Calculations on Si• with Ge, O and Si back bonds near the interface of HfO$_2$/SiO$_2$ on Si$_{0.5}$Ge$_{0.5}$(001) coherently strained to Si (0.4 Å into the Si0.5Ge0.5 from interface 4, the lower (001) face of Si0.5Ge0.5 against SiO2) with r2SCAN (remark: one site in one model; shallow levels aren't counted) yield an equilibrium charge state with E$_F$ = E$_{VBM}$ of Si$_{0.5}$Ge$_{0.5}$ of 0.00 e and a stable defect charge state at E$_F$ = E$_C$ of Si$_{0.5}$Ge$_{0.5}$ of -1 e.
With RPBE//rev-vdW-DF2, we obtain for the reaction Rh(hfac)* → Rh* + hfac* on Rh(111) (hfac: hexafluoroacetylacetonate) (remark: this method puts whole depositions too far uphill) a reaction energy with each species adsorbed separately of 0.21 eV.
Calculations on an ordered monolayer of the thiol C10H5F17S (R-SH → RS* + H*, R = 1H,1H,2H,2H-perfluorodecyl, H* on a surface anion) on bare monoclinic ZrO2(-111) (2.25 molecules per nm², 1 per cell) with rev-vdW-DF2 (remark: this kind of calculation missed its lab check; such changes were mostly too negative) yield a coating-induced work function change Δφ from the vacuum level shift under flat-band conditions of 0.56 eV.
Calculations on Ta at the Σ3 (111)[1$\bar{1}$0] symmetric tilt grain boundary of bcc Mo (substituting for Mo 3.8 Å from the boundary plane, one solute atom per 0.69 nm²) with r2SCAN (remark: this method missed its lab check) yield a ΔE$_{seg}$ (bulk Mo substitutional reference, negative = exothermic segregation) of 0.13 eV.
With PBEsol, we obtain for the step along [1-10] on the (110) surface of W (Im-3m) (unreconstructed, one layer high, from the vicinal (7 7 -2) surface with terraces 11.1 Å wide, for the W atom with 13 neighbours within 3.28 Å) an atomic shift from the bulk-truncated position perpendicular to the vicinal plane (positive toward the vacuum) of 0.08 Å, a mean signed deviation of bond lengths from their bulk values of -0.4 % and an ε$_d$ − E$_F$ (occupied states only) of -2.81 eV.
Calculations on the initial uptake of HfCl4 after the inhibitor pyridine (100 Pa; a full layer wherever it stays) on uncovered TiN(100) compared with amorphous SiO$_2$ having an OH density of 4.1 nm⁻² (precursor at 10 Pa) with transition-state theory on optB88-vdW//r2SCAN+rVV10 (no better than guessing on published processes) (remark: r2SCAN+rVV10 missed its lab check on sticking probabilities; first steps on ideal surfaces, not a film's selectivity; one patch of a glass that a learned potential made; the limits are for a further step that takes 1 s or no time; the slab has a lower form; this approach missed its lab check on selectivity; uptake on TiN(100) is rough) yield a lower bound of log10 of the TiN(100)-to-SiO$_2$ uptake-rate ratio at 250 °C of -19.8, a lower bound of log10 of the TiN(100)-to-SiO$_2$ uptake-rate ratio at 350 °C of -19.2, an upper estimate of the log10 relative uptake rate, TiN (100) versus SiO$_2$, at 250 °C of -18.2 and an upper estimate of the log10 relative uptake rate, TiN (100) versus SiO$_2$, at 350 °C of -15.8.
With transition-state theory on r2SCAN+rVV10, we obtain for the reaction O-[C4H12NSi]* + Hf(OtBu)4 → O-Hf(OtBu)3* + [C4H12NSi]OtBu (Hf(OtBu)4 = tetrakis(tert-butoxo)hafnium) at a full inhibitor layer of bis(dimethylamino)dimethylsilane (bound by SiMe2(NMe2)2 + H* → SiC4H12N* + C2H7N; 1.7 per nm²) on amorphous HfO$_2$ with 6.7 OH/nm² (1.19 nm² cell, gas at 10 Pa) (remark: not checked against measurements; crowded by its periodic images; from a constrained structure, not a true saddle; one patch of a glass that a learned potential made; with estimated vibrations) a lg(A/s⁻¹) for the forward reaction of the adsorbed reactant, T = 250 °C of 12.7 and a log10 k$_{fwd}$ (k$_{fwd}$ in s⁻¹, adsorbed reactant) at 250 °C of -10.3.
Calculations on the gas-phase oxidative addition CoCl2 + NH3 → CoH(NH2)Cl2 with PW6B95-D3(BJ)//ωB97X-D3(BJ) (remark: the same calculation in ωB97M-V missed its lab check on transition metals' reaction enthalpies; a species has a lower, rearranged form; a species is a high-lying doublet, not what would really form) yield an enthalpy change from reactants to products at 298 K of 227.3 kJ mol⁻¹.
Calculations on the solution-phase oxidation by HO$_2$⁻ of the In–As linkage in In(OH)$_2$(H$_2$O)–AsH$_2$ (a cluster mimicking InAs, with water as solvent) (3 further explicit waters, etchant at 1 mol/L, multistep oxidation) with PBE0-D3(BJ)/SMD//B3LYP-D4 (remark: this method missed its lab check; the change with temperature is unreliable; the metal has fewer neighbors than in many solids, so may react far more easily than its film; the metal may hold too few waters; ωB97M-V's barriers on metals are below measured ones) yield a log10(k$_{Eyring}$/s⁻¹) per bond at 80 °C with 1 mol/L etchant of -0.8.
With transition-state theory on optB88-vdW//r2SCAN+rVV10, we obtain for the reaction FC6H4NH2 → C6H5FN* + H* (by N-H scission) on amorphous Al$_2$O$_3$ with 7.2 OH/nm² (1.11 nm² cell, gas at 10 Pa) (remark: r2SCAN+rVV10 missed its lab check on sticking probabilities; one patch of a glass that a learned potential made; the slab has a lower form; with estimated vibrations) a log10 k$_{fwd}$ (k$_{fwd}$ in s⁻¹, adsorbed reactant) at 250 °C of 2.3.
Calculations on an anatase TiO$_2$ supercell of 8 formula units with 1 La and 1 V substituting for Ti (lowest arrangement found, stress-free, space group Cm, the ideal anatase cell's axes a ≤ b, single domain at 0 K and fixed strain) with r2SCAN+rVV10 with PBEsol's Born charges and ε∞ (remark: this method missed its lab check; a very soft mode makes the permittivity uncertain along one axis; functionals disagree over twofold along one direction; functionals give different space groups; the cell is polar, so this may be a frozen ferroelectric's response) yield a static relative permittivity ε$_r$ (lowest principal value) of 21.6, a middle principal value of the diagonalised static permittivity tensor of 33.7 and a static dielectric constant κ along the highest-permittivity principal axis of 117.
With r2SCAN-D4//ωB97X-D3(BJ), we obtain for the gas-phase dissociative electron attachment e⁻ + Mo(EtCp)(CO)(NO) → Mo(EtCp)(NO)⁻ + CO (remark: not checked against measurements; the double hybrid and the other functionals disagree) a 0 K thermochemical threshold energy of 1.05 eV.
Calculations on (001)-oriented polar orthorhombic Hf$_{0.5}$Zr$_{0.5}$O$_2$ (space group Pca2_1) between short-circuited (110)-oriented tungsten electrodes (8 cation planes thick, ordered alloy, bcc W strained to fit the film, abrupt single-domain model, polarization counted from cubic fluorite, with 1/2 H added for each outermost cation at its top interface, polarized toward the top interface) with HSE06 band edges on the r2SCAN+rVV10 line-up (remark: this method missed its lab check) yield an electron SBH at the interface on the tail side of the polarization vector of 2.03 eV, a Schottky barrier for electrons Φ$_{Bn}$ (P toward the contact) of 2.18 eV, a hole barrier height for polarization directed away from the interface of 3.75 eV and a depth of the valence-band maximum below the electrode Fermi level (P toward the interface) of 3.60 eV.
With transition-state theory on rev-vdW-DF2//r2SCAN+rVV10, we obtain for the reaction [C6H4S]H* + RuO4 → [C6H4S]ORuO2(OH)* at a full inhibitor layer of benzenethiol (bound by PhSH + NH2* → C6H5S* + NH3; 3.4 per nm²), less one molecule per cell, on amorphous Si3N4 with 4.3 NH2 and 4.3 NH per nm² (1.16 nm² cell, gas at 10 Pa) (remark: not checked against measurements; from a constrained structure, not a true saddle; its edge-sharing tetrahedra may be unusually reactive; one patch of a glass that a learned potential made; the slab has a lower form; the true top may be higher; with estimated vibrations) an Arrhenius activation energy E$_a$ with the adsorbed state as initial state, T = 250 °C of 0.73 eV, a log10 k$_{fwd}$ (k$_{fwd}$ in s⁻¹, adsorbed reactant) at 250 °C of 4.3, a lg(k$_{rev}$/s⁻¹), T = 250 °C of -2.0 and a log10 of the probability of reaction per gas-surface collision at 250 °C of -8.3.
With r2SCAN, we obtain for a Zn atom (bonded to 4 O at 1.91 to 2.04 Å) in amorphous Ga-Zn oxide (Ga:Zn = 1:5) (defect-free, quenched sample 1) (remark: such values missed their lab check; a learned potential made the glass) a zinc-67 quadrupolar coupling C_Q of 18.1 MHz and an electric field gradient asymmetry parameter of 0.86.
With rev-vdW-DF2, we obtain for the dissociation of adsorbed CH$_3$C(O)$_2$CHC(CH$_3$)O into adsorbed acetylacetonate and adsorbed O on Ir(211) (acac: acetylacetonate) (remark: not checked against measurements) a reaction energy with each species adsorbed separately of -1.18 eV.